DFT results

[rev-vdW-DF2] SiF2 adsorbed on Mo(321): shortest Si-Mo distance (adsorbate Si, surface Mo) = 2.54 Å, shortest F-Mo distance (adsorbate F, surface Mo) = 2.26 Å, maximum F-Si bond length within the adsorbate = 1.75 Å